Calculations on Cs2Cd3Cl8 [C2/m] with r2SCAN+rVV10 yield an atomic volume of 32.1 Å³/atom.
Calculations on C12H24Cl2N4NiO18Sr2 [P-1] with r2SCAN+U+rVV10 yield an atomic volume of 10.1 Å³/atom.
With r2SCAN meta-GGA, we obtain for YZrCu4Si4 [P4/mmm] an atomic volume of 14.9 Å³/atom.
Calculations on C16H13BrN2O3 [Cc] with r2SCAN+rVV10 yield an atomic volume of 10.0 Å³/atom.
Calculations on K6PtAs2 [R-3m] with r2SCAN+rVV10 yield an atomic volume of 30.9 Å³/atom.
Calculations on YNp2O6 [P-3m1] with r2SCAN meta-GGA yield an atomic volume of 12.9 Å³/atom.
Calculations on La4Rh [Pm] with r2SCAN meta-GGA yield an atomic volume of 33.3 Å³/atom.
With r2SCAN meta-GGA, we obtain for Pt2RhAl [Fmmm] an atomic volume of 14.4 Å³/atom.
With r2SCAN meta-GGA, we obtain for Ag2Zn [I4/mmm] an atomic volume of 16.1 Å³/atom.
With r2SCAN meta-GGA, we obtain for Sc3Zn4Sn2 [C2/m] an atomic volume of 19.0 Å³/atom.
With r2SCAN meta-GGA, we obtain for CaPt2In2 [P21/m] an atomic volume of 22.5 Å³/atom.
Calculations on Sr2CuH6 [I4/mmm] with r2SCAN meta-GGA yield an atomic volume of 11.2 Å³/atom.
Calculations on Zr3Ni2RhGa3 [P-62m] with r2SCAN meta-GGA yield an atomic volume of 16.1 Å³/atom.
With r2SCAN meta-GGA, we obtain for CaCo2Ga3 [Cmcm] an atomic volume of 16.4 Å³/atom.
With r2SCAN meta-GGA, we obtain for Nb4W2Ge3C3 [C2/c] an atomic volume of 13.9 Å³/atom.
With r2SCAN meta-GGA, we obtain for Pt2AgZn6 [C2/m] an atomic volume of 14.4 Å³/atom.
With r2SCAN meta-GGA, we obtain for Na2Al2SeS3 [C2] an atomic volume of 23.4 Å³/atom.
With r2SCAN meta-GGA, we obtain for Y2Ir2In3 [C2/m] an atomic volume of 21.7 Å³/atom.
With r2SCAN meta-GGA, we obtain for TaCrPd6 [P4/mmm] an atomic volume of 15.1 Å³/atom.
With r2SCAN+rVV10, we obtain for germanium monoxide [Imm2] an atomic volume of 19.8 Å³/atom.
With r2SCAN meta-GGA, we obtain for CaPtAl2 [R3m] an atomic volume of 21.4 Å³/atom.
Calculations on Sc2Zr4In3C3 [C2/c] with r2SCAN meta-GGA yield an atomic volume of 18.4 Å³/atom.
Calculations on Fe4CoGa2 [R-3m] with r2SCAN meta-GGA yield an atomic volume of 12.1 Å³/atom.
Calculations on TiPdPtZn [I-4m2] with r2SCAN meta-GGA yield an atomic volume of 14.6 Å³/atom.